With PBE0-D3(BJ)//ωB97X-D3(BJ), we obtain for the gas-phase protolysis AlH(CH3)2 + CH3CH2OH → Al(CH3CH2O)(CH3)2 + H2 (remark: the same calculation in ωB97M-V missed its lab check on activation energies) an activation enthalpy at 298 K (from separated reactants, singlet path) of -44.3 kJ/mol.

With harmonic transition-state theory on rev-vdW-DF2, we obtain for O2* dissociation to 2 O* on acac/Ir(111) at 3.1 acac/nm² (1.61 nm² cell, acac: acetylacetonate) (remark: this method missed its lab check on clean surfaces' barriers; the layer rearranges into a lower form than its reference; an adsorbed state may be short-lived; the layer has a lower arrangement that the search missed; counts from the reactant's rearranged layer; the search may have missed a lower arrangement of the layer) a log10 of the forward rate constant in s⁻¹ (200 °C) of 12.6, a log10 of the forward rate constant in s⁻¹ (300 °C) of 12.7 and a log10 of the forward rate constant in s⁻¹ (400 °C) of 12.8.

With HSE06, we obtain for Se on O's site in HfZrO4 (Cmmm) (on the 4j site with 2 Hf + 1 Zr neighbours at a mean 2.10 Å) (remark: the host's gap may be too narrow) a transition level above valence band (+4/0) of 2.16 eV and a transition level below conduction band (+4/0) of 3.20 eV.

Calculations on interstitial Re in amorphous Ta40W35Si25 (inserted into the largest voids, then relaxed, average over sites) with PBEsol on r2SCAN geometries (remark: the same calculation in r2SCAN missed its lab check; a learned potential made the glass; some hops end in hardly any well; other atoms move most in some hops; the glass settled further at some sites; single hops understate the barrier to diffusion) yield a barrier of the easiest single hop of 1.24 eV and a solution energy at the easiest hop's saddle (against bulk Re) of 2.03 eV.

With ωB97M-V//ωB97X-D3(BJ), we obtain for gaseous Rh((CH3)3CNH)Cl2 (remark: a ground state's spin is unsure) a ground-state spin multiplicity of 3.

Calculations on SiH3N(CH3)2* → N(CH3)2* + SiH3* on the Ni/Si-terminated NiSi(010) surface (b < a < c) with harmonic transition-state theory on rev-vdW-DF2 (remark: this method missed its lab check on barriers; a pose with a barely broken bond is lower) yield a log10 of the backward rate constant in s⁻¹ (300 °C, per site at unit coverages) of 8.5.

With DD-RSH-CAM, we obtain for substitutional Sr on the Mo site in rhombohedral molybdenum disulfide (remark: a further charge may be stable; a charge may not be stable) a lowest stable charge of -2 e.

With RPBE//rev-vdW-DF2, we obtain for the reaction CH3CH2OH* → CH2CH2OH* + H* on Ru(0001) precovered with 1.3 dmpd per nm² (1.59 nm² cell, dmpd: 2,4-dimethylpentadienyl) (remark: the clean surface's cell may differ in width) an energy of the transition state less that on the clean surface, both relative to the gas of 0.27 eV.

Calculations on the aqueous cleavage of the Si-Si bond of Si(OH)3-Si(SiH3)3 (a cluster model of silicon) by HF2⁻ (3 further explicit waters, etchant at 1 mol/L, associative path) with ωB97M-V/C-PCM//B3LYP-D4 (remark: this method missed its lab check) yield a Gibbs energy of the product complex relative to the separated reactants (25 °C) of -97.8 kJ/mol.

Calculations on a Ga atom (neighbours O at 1.81, 1.83, 1.87 and 1.88 Å; nearest metal In at 2.93 Å; 3.88 Å from the defect) at interstitial H (charge +1; as a hydroxyl; nearest metals Ga at 2.3 Å, Ga at 2.6 Å, In at 2.6 Å, In at 3.0 Å and Ga at 3.0 Å) in amorphous indium gallium zinc oxide with an atomic ratio of In:Ga:Zn = 2:3:1 with r2SCAN ΔSCF (remark: not checked against measurements; a learned potential made the glass; without the cell's charged background, about 0.2 eV higher per unit of positive charge) yield a core-level Ga 2p binding-energy shift (relative to its element's mean in the defect-free film) of -0.03 eV.

With ωB97M-V//ωB97X-D3(BJ), we obtain for the gas-phase insertion reaction of GeH2 with RhH(CO)4 giving Rh(GeH3)(CO)4 a Eckart tunneling factor at the highest transition state (100 °C) of 1, a Eckart tunneling factor at the highest transition state (200 °C) of 1, a Eckart tunneling factor at the highest transition state (300 °C) of 1 and a Eckart tunneling factor at the highest transition state (400 °C) of 1.

Calculations on substitutional Cr on the Zn site in sphalerite zinc selenide (total spin moment of 3 μB in the +1 charge state and 4 μB in the 0 charge state) with DD-r2SCAN (remark: such values missed their lab check) yield an emission width at 0 K (electron capture at charge +1) of 0.19 eV and an emission width at 0 K (hole capture at charge 0) of 0.18 eV.

With HSE06, we obtain for a defect pair of substitutional Ti on the Mg site and substitutional Sc on the Mg site in periclase (magnesium oxide) (charge +1, spin 1, about C2v symmetry, nucleus: O with 6 Mg at 2.08 to 2.11 Å, 4.7 Å from the atom with the most spin, mean of 2 alike) an isotropic ¹⁷O hyperfine coupling a of -0.45 MHz, an axial ¹⁷O hyperfine coupling b (A∥ = a + 2b) of -0.14 MHz, a quadrupole coupling eQVzz/h of ¹⁷O of 0.19 MHz, a field-gradient asymmetry η of 0.15 and a net spin on the atom (in its Voronoi cell) of 0.001 electrons.

Calculations on one impact of a neutral 25 eV He atom on clean W(100) (normal impact, aim point at in-plane distances of 1.45 and 1.70 Å from two outermost-layer W atoms, sample at 0 K, depths referenced to the topmost host atom, negative outward) with r2SCAN molecular dynamics (remark: one trajectory, not a mean) yield a kinetic energy of the slab (at 168.7 fs) of 4.42 eV.

With LAK on r2SCAN geometries, we obtain for a Ga atom (neighbours O at 1.79, 1.85 and 1.87 Å; H at 1.64 Å; nearest metal Zn at 3.01 Å; 1.64 Å from the defect) at an O vacancy holding one H (charge 0; as H on metal; the missing O was bonded to 2 Ga and 1 Zn; nearest metals Ga at 1.7 Å, Ga at 1.9 Å, Zn at 2.3 Å, Zn at 3.0 Å and Zn at 3.3 Å) in amorphous Ga-Zn-O with Ga:Zn = 1:1 (remark: a learned potential made the glass; it may ionize in a larger cell; this form is never the stable one in HSE06) a net s spin on the atom (in its PAW sphere) of 0.034 electrons, a net p spin on the atom (in its PAW sphere) of 0.048 electrons and a net d spin on the atom (in its PAW sphere) of 0.005 electrons.

With r2SCAN, we obtain for the recoil ejection of SiF from the surface of Si(110) with an on-top H monolayer (one per top Si) in which F replaces H at an areal density of 2.4 nm⁻² (whole SiF group kicked along the outward surface normal, 3 Si–Si bonds to the surface, group's Si atom 1.31 Å below the topmost atom, 1.25 nm² cell, 0 K) (remark: Bader's method divides the host's own bonds unreliably) a Bader charge of the kicked Si (before the kick) of 0.71 e and a mean Bader charge of the Si bonded to it (before the kick) of 0.48 e.

With r2SCAN+rVV10//rev-vdW-DF2, we obtain for the WSi2(112) surface reaction Si3H8* → SiH3SiH2SiH2* + H* (tetragonal structure, Si-terminated slab, 9.6 at./nm² of preadsorbed Si) (cell cross-section 1.24 nm^2) (remark: not checked against measurements; the surface itself rearranges) a reaction energy (each species adsorbed separately) of -1.32 eV.

Calculations on the gas-phase dissociative ionization e⁻ + ZnMePh → ZnMe + Ph⁺ + 2 e⁻ with CCSD(T)//ωB97X-D3(BJ) (remark: not checked against measurements) yield a thermochemical threshold energy at 0 K of 12.00 eV.

With r2SCAN, we obtain for O in an interstitial position in Al3Pd2 (P-3m1, no. 164) (one host Pd atom pushed out of its lattice position) (remark: not checked against measurements; a lower pair with a displaced host atom isn't counted) a formation energy relative to that of O's most stable site (extreme Pd-rich limit, where a native defect costs no energy) of 0.00 eV, a formation energy relative to that of O's most stable site (extreme Al-rich limit, where a native defect costs no energy) of 0.63 eV and a formation energy relative to that of O's most stable site (chemical potentials midway between their two extremes) of 0.10 eV.

Calculations on the aqueous cleavage of the Si-O bond of Si(OH)3-OC(O)CH3 (a cluster model of deposited SiO2) by HF with H3O⁺ (associative mechanism, 3 additional explicit waters, preformed etchant complex at 1 mol/L) with ωB97M-V/SMD//B3LYP-D4 (remark: this method missed its lab check) yield an electronic energy of the reactant complex relative to the separated reactants of -44.1 kJ/mol, an electronic energy of the first transition state relative to the separated reactants (Si-F forms and H transfer) of -24.3 kJ/mol, an electronic energy of the intermediate relative to the separated reactants (adduct) of -81.0 kJ/mol, an electronic energy of the second transition state relative to the separated reactants (Si-O breaks) of -65.2 kJ/mol and an electronic energy of the product complex relative to the separated reactants of -92.7 kJ/mol.

With RPBE//rev-vdW-DF2, we obtain for the reaction Rh(cod)(Cp)* → Rh(cyclo[CCHCHCHCH])(cod)* + H* on Rh(211) precovered with 7.3 CO per nm² (1.78 nm² cell, cod: 1,5-cyclooctadiene) an energy of the transition state relative to the gas-phase reactant of 3.91 eV and an energy of the transition state less that on the clean surface, both relative to the gas of 3.25 eV.

Calculations on the etch step *RuF + *F → RuF2(g) (the Ru is an adatom, and takes F from the terrace) on RuAl(110) bearing 4.0 F per nm² on the terrace (1.00 nm^2 surface supercell) with RPBE//r2SCAN+rVV10 (remark: not checked against measurements; its electronic state is in doubt; r2SCAN+rVV10's magnetism here may be an artefact; the open-shell product is less sure) yield a reaction energy (to the separated products) of 3.61 eV, a desorption energy of the gaseous product of 2.58 eV and a desorption energy of the gaseous product (from its lowest adsorbed form found) of 3.28 eV.

With RPBE + defect scattering theory, we obtain for an added Zr atom in Zr4Al3 (P6/mmm) (having taken the site of one Al, which it pushed off) (remark: not checked against measurements; less reliable, as a host atom has left its site) a residual resistivity in the dilute limit (averaged over directions) of 89.9 μΩ cm per at.%.

With TASK, we obtain for an O vacancy near the interface of HfO2/SiO2 on Si(001) (model 2) (2.8 Å into amorphous SiO2 from interface 3 (second SiO2/HfO2 interface), site bonded to 2 Si) (remark: one site in one model; a metastable level in HSE06; the carrier is trapped on other atoms nearby; its rebonding leaves an atom further out short of a bond; the defect moves or rebonds away from this site; not converged with the cell's size; the same calculation in HSE06 missed its lab check) a transition level above valence band of Si (+2/+1) of 0.48 eV.

With binary-encounter-Bethe (BEB) theory on G0W0 levels//ωB97X-D3(BJ), we obtain for gaseous Al(EtCp)Me2 (name: (ethylcyclopentadienyl)dimethylaluminium) (remark: this method missed its lab check) a peak total electron-impact ionization cross section of 27.7 Å².

With PBE0-D3(BJ), we obtain for the gas-phase reaction Hf(OH)(OMe)3 → Hf(OMe)3 + OH (remark: not checked against measurements) a reaction entropy at 298 K and 1 bar of 142 J/(mol K).

Calculations on wurtzite CdSe, space group P6₃mc (No. 186), doped with Br at 2.78% of the Se sites (4.9×10^20 cm^-3) (neutral dopants in a periodic supercell, undoped r2SCAN+rVV10 lattice parameters) with r2SCAN (remark: not checked against measurements) yield a change from spin-orbit coupling in the Fermi level's depth in the band (undoped host with as many electrons in rigid bands) of 0.002 eV.

Calculations on the band of the umbrella of CH3 bonded to N (mixed with the antisymmetric deformation of CH3 bonded to N; 2 modes per cell) at the reacting site after the step SiMe3(NMe2) → SiMe3* + NMe2* on bare α-quartz SiO2(0001), closed by siloxane bridges (1.4 nm² cell) with rev-vdW-DF2 (remark: such values missed their lab check in r2SCAN+rVV10; the product may have lower forms) yield a harmonic wavenumber (intensity-weighted mean) of 1418 cm-1.

With PBE0-D3(BJ) on r2SCAN+rVV10 geometries, we obtain for the reaction W-O + H2 → W-H + H-O of one molecule with one W-O bond in non-crystalline WO3 (at the bond with the lowest TS energy found) (remark: barely checked against measurements; a learned potential made the glass; its cells are open ones, with large voids; probably about 0.2 eV too low, to judge by coupled cluster on molecules; the search is unsure in glasses with a metal; reducing the cations instead may be far more favourable; the attacked bond doesn't fully break) an activation barrier (from the molecule's lowest state beside the bond) of 1.40 eV.

With r2SCAN on r2SCAN+rVV10 geometries, we obtain for a surface Ta atom (bonded to 5 N, and to Mo of the adsorbate; 0.5 Å below the adsorbate-free surface's top heavy atom) beside the adsorbed product of the step MoO2Cl2 → MoO2Cl* + Cl* on adsorbate-free cubic-phase TaN(100) with structural distortion (0.65 nm⁻² coverage) (remark: the thin slab distorts; the surface is metastable, as it has a lower form; the program warned about the relaxation's electronic state; the product may have lower forms) a Bader charge of Ta (ground state) of 1.62 e and a Bader charge of Ta (with the core hole, counting its charge) of 1.13 e.

With ωB97X-D3(BJ), we obtain for the bimolecular gas-phase exchange WHCl5 + AlH3 → WH2Cl4 + AlH2Cl a W-Cl distance (reacting bond in the first reactant) of 2.28 Å, a W-Cl Mayer bond order (reacting bond in the first reactant) of 1.12, a Hirshfeld charge on the W in the first reactant of 0.53 e, a Al-H distance (reacting bond in the second reactant) of 1.59 Å, a Al-H Mayer bond order (reacting bond in the second reactant) of 0.95 and a Hirshfeld charge on the Al in the second reactant of 0.49 e.

With HISS, we obtain for an As_Si substituent at a Si dangling-bond site with three N back-bonds near the Si3N4/polar-GaN interfaces (5.1 Å into amorphous Si3N4 from interface 2 (N face, (000-1), of GaN)) (remark: one site in one model; the same calculation in HSE06 missed its lab check) a transition level above valence band of GaN (0/-1) of 3.27 eV and a transition level above valence band of GaN (-1/-2) of 3.85 eV.